DFT results

We ran optB88-vdW//rev-vdW-DF2 on the surface reaction cyclo[C(CH₂CH₃)CH₂CH₂CH₂CH](ads) → cyclo[C(CH₂CH₃)CH₂CH₂CHCH](ads) + H(ads) on Ir(100) (remark: the same calculation in rev-vdW-DF2 missed its lab check) and found that its energy barrier for the surface reaction from the adsorbed initial state is 0.44 eV and its transition-state energy relative to the gas-phase reactant is -1.35 eV. When the reaction Rh(acac)(cod)* → Rh(cod)* + acac* on Rh(211) precovered with 1.1 acac per nm² (1.78 nm² cell, acac: acetylacetonate, cod: 1,5-cyclooctadiene) is calculated with r2SCAN+rVV10//rev-vdW-DF2 (remark: the same calculation in rev-vdW-DF2 missed its lab check on clean surfaces' barriers; the barrier may be far too high, as the path may not begin at the reactant's lowest pose; the slab's lower magnetic state isn't used), the energy barrier for the surface reaction from the adsorbed initial state is 1.69 eV and the transition-state energy relative to the gas-phase reactant is -2.51 eV. We ran r2SCAN+rVV10//rev-vdW-DF2 on the reaction Ru(CH2CHCHCH2)(CO)3* → Ru(CH2CHCHCH)(CO)3* + H* on Ru(0001) precovered with 10.1 H per nm² (1.59 nm² cell) (remark: the same calculation in rev-vdW-DF2 missed its lab check on clean surfaces' barriers; a ligand is bound by another atom than usual; the search may have missed a lower arrangement of the layer) and found that its energy barrier for the surface reaction from the adsorbed initial state is 0.62 eV. When the reaction SiH2Cl2* → SiH2Cl* + Cl* on Si-terminated TaSi2(10-12) precovered with 15.7 F per nm² (1.53 nm² cell) is calculated with rev-vdW-DF2 (remark: this method missed its lab check on clean surfaces' barriers; the surface itself rearranges; the layer rearranges into a lower form than its reference; it may split as it lands; the layer has a lower arrangement that the search missed; counts from the reactant's rearranged layer; the top may be too high, as its layer is in a higher form than the reactant's; the search may have missed a lower arrangement of the layer; may include a further rebuilding of the surface), the energy barrier for the surface reaction from the adsorbed initial state is 2.99 eV. We ran r2SCAN+rVV10//rev-vdW-DF2 on the reaction Al(CH3CH(CH2)CH3)Br2* → Al(CH3CH(CH2)CH3)Br* + Br* on Al-terminated D023-ZrAl3(110) (remark: the same calculation in rev-vdW-DF2 missed its lab check) and found that its energy barrier for the surface reaction from the adsorbed initial state is 0.05 eV and its transition-state energy relative to the gas-phase reactant is -2.21 eV. When SiCl₄* → SiCl₃* + Cl* on O-precovered, Si-terminated Mo₃Si(110) (16.3 O/nm²) (A = 1.35 nm²) is calculated with optB88-vdW//rev-vdW-DF2 (remark: the same calculation in rev-vdW-DF2 missed its lab check on clean surfaces' barriers; the surface itself rearranges; the layer rearranges into a lower form than its reference; the barrier may be too high, as the path starts above the reactants' lowest state; counts from the reactant's rearranged layer; the top may be too high, as its layer is in a higher form than the reactant's; the search may have missed a lower arrangement of the layer; may include a further rebuilding of the surface; the barrier may be too low, as DFT didn't follow the whole path; a lower path may have been missed), the energy barrier for the surface reaction from the adsorbed initial state is 1.53 eV. We ran optB88-vdW//rev-vdW-DF2 on the reaction Ni(dmap)* → Ni(CH3N(CH3)CH2C(CH3)O)* + H* on Al-terminated Ni2Al3(10-11) (dmap: 1-dimethylamino-2-propoxide) (remark: the same calculation in rev-vdW-DF2 missed its lab check) and found that its energy barrier for the surface reaction from the adsorbed initial state is 1.47 eV. When chlorine transfer from adsorbed SiClF₂ to the Si-terminated HfSi(210) surface (b < c < a setting) to form adsorbed SiF₂ is calculated with optB88-vdW//rev-vdW-DF2 (remark: the same calculation in rev-vdW-DF2 missed its lab check), the energy barrier for the surface reaction from the adsorbed initial state is 0.07 eV. When the reaction CH3OH* → CH2OH* + H* on Mo(110) precovered with 10.7 O per nm² (1.12 nm² cell) is calculated with optB88-vdW//rev-vdW-DF2 (remark: the same calculation in rev-vdW-DF2 missed its lab check on clean surfaces' barriers; the layer has a lower arrangement that the search missed), the energy barrier for the surface reaction from the adsorbed initial state is 1.27 eV and the ΔΔE_TS (covered − clean, each vs. gas phase) is 0.27 eV. When the reaction SiFI2* → SiFI* + I* on Mo/Si-terminated tetragonal MoSi2(110) is calculated with r2SCAN+rVV10//rev-vdW-DF2 (remark: the same calculation in rev-vdW-DF2 missed its lab check; the top lies below the separated reactants or products), the energy barrier for the surface reaction from the adsorbed initial state is 0.18 eV. We ran r2SCAN+rVV10//rev-vdW-DF2 on the reaction SiH3Cl* → SiH2Cl* + H* on Si-terminated CoSi2(111) precovered with 1.3 iPr-amd per nm² (1.49 nm² cell, iPr-amd: N,N'-diisopropylacetamidinate) (remark: the same calculation in rev-vdW-DF2 missed its lab check on clean surfaces' barriers; DFT didn't follow the whole path) and found that its energy barrier for the surface reaction from the adsorbed initial state is 0.37 eV and its transition-state energy relative to the separately adsorbed products is 1.72 eV. We ran rev-vdW-DF2 on the elementary step Al(C₂H₅)₃* → Al(C₂H₅)₂* + C₂H₅* on NiAl(110) (Al/Ni termination) precovered with 0.6 N,N'-diisopropylacetamidinate per nm² (1.64 nm² cell, iPr-amd: N,N'-diisopropylacetamidinate) (remark: this method missed its lab check on clean surfaces' barriers) and found that its energy barrier for the surface reaction from the adsorbed initial state is 0.30 eV and its transition-state energy relative to the gas-phase reactant is -1.02 eV.